Q: What does r²SCAN give for CaPdSn (P-62m, no. 189)?
A: The bulk resistivity times mean free path along the axis where the product is largest is 21.7 ×10⁻¹⁶ Ω m².

Task: estimate the r²SCAN result for ZrPd2Au6 (C2/m).
Answer: bulk resistivity times mean free path along the axis where the product is largest 19.1 ×10⁻¹⁶ Ω m²

Task: estimate the r²SCAN result for Au₆ZnIn (Fmmm, no. 69).
Answer: bulk resistivity times mean free path along the axis where the product is largest 10.2 ×10⁻¹⁶ Ω m²

Q: What does r²SCAN give for Nb3AuC (Cmcm)?
A: The bulk resistivity times mean free path along the axis where the product is largest is 26.9 ×10⁻¹⁶ Ω m².

Q: What does r²SCAN+rVV10 give for Ba2SnGeSe5 (Cmc21)?
A: The bulk resistivity times mean free path along the axis where the product is largest is 135 ×10⁻¹⁶ Ω m².

Task: estimate the r²SCAN result for SrZrZn₄ (P6/mmm, no. 191).
Answer: bulk resistivity times mean free path along the axis where the product is largest 47.5 ×10⁻¹⁶ Ω m²

Q: What does r²SCAN give for CoRh₄Ga₃ (Pmmm, no. 47)?
A: The bulk resistivity times mean free path along the axis where the product is largest is 38.1 ×10⁻¹⁶ Ω m².

Q: What does r²SCAN+rVV10 give for PdGe₃Te₄ (Imm2, no. 44)?
A: The bulk resistivity times mean free path along the axis where the product is largest is 29.7 ×10⁻¹⁶ Ω m².